| crystal | space group | theory | remark | result |
|---|---|---|---|---|
| BaZn3V2O8(OH)2 | R-3m | hybrid DFT (HSE06) | - | calculated smallest direct band-gap energy Eg,dir 4.84 eV; calculated band-gap energy (incl. SOC) 4.65 eV |
| C10H12ClNO | P-1 | hybrid DFT (HSE06) | - | calculated smallest direct band-gap energy Eg,dir 4.65 eV; calculated band-gap energy (incl. SOC) 4.41 eV |
| Ca8N4Se | F-43m | hybrid DFT (HSE06) | - | calculated smallest direct band-gap energy Eg,dir 1.29 eV; calculated band-gap energy (incl. SOC) 1.29 eV |
| TlAcSe2 | R-3m | r²SCAN+rVV10 | - | calculated smallest direct band-gap energy Eg,dir 2.19 eV; calculated band-gap energy (incl. SOC) 2.02 eV |
| RbMnHfF7 | Cmcm | hybrid DFT (HSE06) | - | calculated smallest direct band-gap energy Eg,dir 6.37 eV; calculated band-gap energy (incl. SOC) 6.37 eV |
| Li4ZnBr6 | Cc | hybrid DFT (HSE06) | - | calculated smallest direct band-gap energy Eg,dir 5.42 eV; calculated band-gap energy (incl. SOC) 5.26 eV; calculated min. direct gap (incl. SOC) 5.26 eV |
| NiTeSe | Pmn21 | hybrid DFT (HSE06) | - | calculated smallest direct band-gap energy Eg,dir 0.78 eV |
| Na3MoF7 | Cm | hybrid DFT (HSE06) | - | calculated smallest direct band-gap energy Eg,dir 3.86 eV |
| CsBaYCl6 | P-31c | hybrid DFT (HSE06) | - | calculated smallest direct band-gap energy Eg,dir 6.84 eV; calculated band-gap energy (incl. SOC) 6.83 eV |
| Li5Cr2O8 | P-1 | hybrid DFT (HSE06) | - | calculated smallest direct band-gap energy Eg,dir 0.47 eV |
| CsTbMgTe3 | Cmcm | hybrid DFT (HSE06) | 4f levels left out | calculated smallest direct band-gap energy Eg,dir 2.47 eV; calculated band-gap energy (incl. SOC) 2.09 eV; calculated min. direct gap (incl. SOC) 2.21 eV |
| CsPbYCl6 | P312 | hybrid DFT (HSE06) | - | calculated smallest direct band-gap energy Eg,dir 5.64 eV; calculated band-gap energy (incl. SOC) 4.62 eV; calculated min. direct gap (incl. SOC) 4.62 eV |
| Ca4SiP4 | P42/nmc | hybrid DFT (HSE06) | - | calculated smallest direct band-gap energy Eg,dir 1.19 eV; calculated band-gap energy (incl. SOC) 1.17 eV |
| LiTaF6 (lithium hexafluorotantalate) | R-3 | hybrid DFT (HSE06) | - | calculated smallest direct band-gap energy Eg,dir 8.71 eV; calculated band-gap energy (incl. SOC) 8.53 eV; calculated min. direct gap (incl. SOC) 8.59 eV |
| C14H16O3 | P21/m | hybrid DFT (HSE06) | - | calculated smallest direct band-gap energy Eg,dir 2.87 eV; calculated band-gap energy (incl. SOC) 2.83 eV |
| Ba2UO5 | C2/c | hybrid DFT (HSE06) | - | calculated smallest direct band-gap energy Eg,dir 4.09 eV; calculated band-gap energy (incl. SOC) 3.74 eV; calculated min. direct gap (incl. SOC) 3.75 eV |
| Ba4PdGa4 | P42/nmc | DFT (r2SCAN) | - | calculated smallest direct band-gap energy Eg,dir 0.30 eV |
| La2OSBr2 | Pmc21 | hybrid DFT (HSE06) | - | calculated smallest direct band-gap energy Eg,dir 3.62 eV; calculated band-gap energy (incl. SOC) 3.51 eV |
| SrLa3Ti4O12 | P1 | r²SCAN+U | - | calculated smallest direct band-gap energy Eg,dir 1.04 eV |
| Cs2U3(HPO3)4(PO4)2 | C2/m | hybrid DFT (HSE06) | - | calculated smallest direct band-gap energy Eg,dir 3.41 eV |
| V3O4F2 | P1 | hybrid DFT (HSE06) | - | calculated smallest direct band-gap energy Eg,dir 1.23 eV |
| TlMnAuCl6 | C2 | hybrid DFT (HSE06) | - | calculated smallest direct band-gap energy Eg,dir 1.72 eV; calculated band-gap energy (incl. SOC) 1.60 eV |
| alpha-LiNbWO6 | - | hybrid DFT (HSE06) | - | calculated smallest direct band-gap energy Eg,dir 3.96 eV; calculated band-gap energy (incl. SOC) 3.87 eV; calculated min. direct gap (incl. SOC) 3.96 eV |
| BiBO3 (bismuth orthoborate) | P21/c | GW (G₀W₀@r²SCAN) | - | calculated smallest direct band-gap energy Eg,dir 5.15 eV; quasiparticle renormalization factor Z at the VBM 0.79; quasi-particle pole strength at the conduction band bottom 0.83; calculated band-gap energy (incl. SOC) 4.67 eV; calculated min. direct gap (incl. SOC) 4.77 eV |
| Sr2FeO4 | P21/c | hybrid DFT (HSE06) | - | calculated smallest direct band-gap energy Eg,dir 2.45 eV |
| La3ScS6 | Pnnm | hybrid DFT (HSE06) | - | calculated smallest direct band-gap energy Eg,dir 1.32 eV; calculated band-gap energy (incl. SOC) 1.31 eV |
| Cs2NaAgF6 | Fm-3m | hybrid DFT (HSE06) | - | calculated smallest direct band-gap energy Eg,dir 2.87 eV |
| LiTl2AsF6 | Fm-3m | hybrid DFT (HSE06) | - | calculated smallest direct band-gap energy Eg,dir 5.31 eV; calculated band-gap energy (incl. SOC) 5.10 eV; calculated min. direct gap (incl. SOC) 5.12 eV |
| Hg4OF6 | P63mc | hybrid DFT (HSE06) | - | calculated smallest direct band-gap energy Eg,dir 1.79 eV; calculated band-gap energy (incl. SOC) 1.65 eV; calculated min. direct gap (incl. SOC) 1.65 eV |
| NbOF3 (niobium oxytrifluoride) | P-1 | hybrid DFT (HSE06) | - | calculated smallest direct band-gap energy Eg,dir 5.51 eV; calculated band-gap energy (incl. SOC) 5.45 eV |
| LaMn4O(BO3)3 | Cm | hybrid DFT (HSE06) | - | calculated smallest direct band-gap energy Eg,dir 4.05 eV |
| NiB12H12 | C2/c | hybrid DFT (HSE06) | - | calculated smallest direct band-gap energy Eg,dir 3.63 eV |